formula	system	method	net magnetic moment of the defect with charge +3 [μ_B]	net magnetic moment of the defect with charge +2 [μ_B]	net magnetic moment of the defect with charge +1 [μ_B]	net magnetic moment of the defect with charge 0 [μ_B]
rock salt magnesium monoxide	Vac_O-Sc_Mg associate	HSE06 hybrid DFT	0	1	0	1